- Sr2PbS3 [P-3m1]: DFT-PBEsol heat of formation -1.65 eV/atom
- Mn3Ge [No. 194]: AM05 heat of formation -0.10 eV/atom
- AlGa2PSb2 [No. 119]: DFT (LDA) (remark: doubtful: it includes the strain energy of another functional's geometry) heat of formation -0.17 eV/atom
- PbGeSi4 [No. 156]: DFT-HSE06 (remark: doubtful: it includes the strain energy of another functional's geometry) heat of formation 0.24 eV/atom
- CdRh2Al [Fm-3m]: PET-OMAD-S (machine-learned potential) heat of formation -0.54 eV/atom
- Ta2NbRu3Ni3Cu3 [No. 2]: DFT-HSE06 heat of formation -0.22 eV/atom
- GaAl2As2Sb [No. 44]: r2SCAN+D4 heat of formation -0.43 eV/atom
- ordered RbTa0.5Nb0.5O3 [No. 38]: DFT-PBEsol heat of formation -2.63 eV/atom
- TiNb2Si2 [No. 127]: DFT-PBEsol heat of formation -0.83 eV/atom
- Sc3SiC [Pm-3m]: DFT-HSE06 heat of formation -0.80 eV/atom
- VMoN2 [No. 58]: optB88-vdW (remark: doubtful: it includes the strain energy of another functional's geometry) heat of formation -1.16 eV/atom
- Mg2Zn2SnGeO8 [C2/m]: DFT-r2SCAN heat of formation -2.13 eV/atom
- LuCuSi [P63mc]: r2SCAN+SOC heat of formation -0.70 eV/atom
- IrRuCu2Al4 [No. 35]: WC (remark: doubtful: it includes the strain energy of another functional's geometry) heat of formation -0.59 eV/atom
- YTiGe [No. 129]: MS0 heat of formation -0.75 eV/atom
- HfRuN2 [No. 51]: r2SCAN+SOC heat of formation -0.69 eV/atom
- ordered Rb0.5K1.5TlI3 [No. 5]: DFT (LDA) heat of formation -1.50 eV/atom
- InAl2PAs2 [No. 156]: DFT-PBEsol heat of formation -0.36 eV/atom
- Sc5FePo6 [No. 162]: rev-vdW-DF2 (remark: not the ground state; doubtful: it includes the strain energy of another functional's geometry) heat of formation -0.64 eV/atom
- Ba2In6BiSb [No. 38]: rMS-RPBEl (remark: doubtful: it includes the strain energy of another functional's geometry) heat of formation -0.37 eV/atom
- Ga4Al2AsSb5 [P3m1]: SevenNet-0 (machine-learned potential) heat of formation -0.18 eV/atom
- AgInSeTe [No. 160]: DFT-PBEsol heat of formation -0.24 eV/atom
- Cd2Fe3Si [No. 166]: DFT-HSE06 heat of formation 0.01 eV/atom
- Hf3Zr3AuSn [No. 146]: DFT-r2SCAN heat of formation -0.34 eV/atom